Computed values

Co1 Ge2 V1 (No. 129), -0.5% isotropic strain within the (001) plane by HSE06 => density of states within about 0.2 eV of the Fermi energy 0.406 states/eV per atom, elastic strain energy 0.588 meV/atom, average in-plane normal stress (+ tensile, − compressive) -1.655 GPa
Ga3 N2 Sn2 Ti1 (No. 156), with the lattice vectors of Sc₃TiSn₂N₂ by r2SCAN+SOC => density of states within about 0.2 eV of the Fermi energy 0.312 states/eV per atom
Al6 Cu2 Ir1 Pt1 (No. 156) by vdW-DF-cx => density of states within about 0.2 eV of the Fermi energy 0.209 states/eV per atom
Re7 V2 (No. 164), -1.6% isotropic strain within the (0001) plane by LDA (VWN) => density of states within about 0.2 eV of the Fermi energy 0.808 states/eV per atom
Cu1 Np1 O1 P1 (No. 129) by r2SCAN => density of states within about 0.2 eV of the Fermi energy 1.355 states/eV per atom, spin polarization near the Fermi level 94.73 %, largest atomic spin magnetic moment 3.364 μ_B
In1 Ru4 Zr5 (No. 123), +2.4% [100] uniaxial strain by LDA (remark: doubtful) => density of states within about 0.2 eV of the Fermi energy 0.404 states/eV per atom
Ta2WSiC4 (P3m1), +2.25% biaxial strain in the (0001) plane, other dimensions held by PBEsol => density of states within about 0.2 eV of the Fermi energy 0.512 states/eV per atom, elastic strain energy 16.77 meV/atom, average in-plane normal stress (+ tensile, − compressive) 9.604 GPa
hexagonal tantalum heminitride (No. 162), +0.75% isotropic strain within the (0001) plane by r2SCAN => density of states within about 0.2 eV of the Fermi energy 0.326 states/eV per atom, elastic strain energy 2.232 meV/atom, average in-plane normal stress (+ tensile, − compressive) 3.780 GPa